Simulation summary

[DFT-PBEsol] hexagonal TiSi2C3 (P63mc), uniaxial strain ε = +3% along [0001]: energy relative to the unstrained cell = 11.76 meV/atom, uniaxial stress, positive in tension = 11.25 GPa
[DFT-r2SCAN] zinc-blende CdSe (F-43m), +1.2% biaxial strain in the (110) plane: energy relative to the unstrained cell = 1.742 meV/atom, mean in-plane stress, positive in tension = 0.934 GPa
[PET-MAD-S 1.6 (machine-learned potential)] trigonal Ga2Al2N3As (P3m1), (0001) in-plane biaxial strain of +3%: energy relative to the unstrained cell = 18.33 meV/atom, mean in-plane stress, positive in tension = 7.190 GPa
[DFT-PBEsol] tetragonal FrCs4HBr4 (I4/m), [100] axis strained by +3%, remaining dimensions unchanged: energy relative to the unstrained cell = 2.635 meV/atom, uniaxial stress, positive in tension = 0.596 GPa
[MACE-MPA-0 (machine-learned potential)] orthorhombic Ta3Rh5 (Cmmm), (001) in-plane biaxial strain of -0.8%: energy relative to the unstrained cell = 1.718 meV/atom, mean in-plane stress, positive in tension = -2.257 GPa
[DFT-PBEsol] tetragonal Cd2SSe (P-4m2), (110) in-plane biaxial strain of +4.5%: energy relative to the unstrained cell = 13.69 meV/atom, mean in-plane stress, positive in tension = 1.805 GPa
[MACE-MPA-0 (machine-learned potential)] tetragonal Nb3Au2 (I4/mmm), (001) in-plane biaxial strain of -1.2%: energy relative to the unstrained cell = 4.118 meV/atom, mean in-plane stress, positive in tension = -2.972 GPa
[DFT-r2SCAN] Cd5S3Te2 (I-4m2), -2.25% uniaxial strain along [001], other dimensions held: energy relative to the unstrained cell = 2.672 meV/atom, uniaxial stress, positive in tension = -1.321 GPa
[PET-MAD-S 1.6 (machine-learned potential)] face-centered cubic gold, uniaxial strain ε = -1.5% along [001]: energy relative to the unstrained cell = 0.558 meV/atom, uniaxial stress, positive in tension = -0.633 GPa
[GFN1-xTB (tight binding)] orthorhombic SnSiGe2 (Pmm2), uniaxial strain ε = -2.4% along [100]: energy relative to the unstrained cell = 3.485 meV/atom, uniaxial stress, positive in tension = -1.839 GPa
[DFT-PBEsol] triclinic BaAu2SiTe3Se (P1), uniaxial strain ε = -0.8% along [100]: energy relative to the unstrained cell = 0.154 meV/atom, uniaxial stress, positive in tension = -0.189 GPa
[PET-OMAD-S (machine-learned potential)] monoclinic Cd3ZnO4 (Pm), sheared by +1.8% between the [001] and [010] axes: energy relative to the unstrained cell = 0.248 meV/atom, shear stress = 0.294 GPa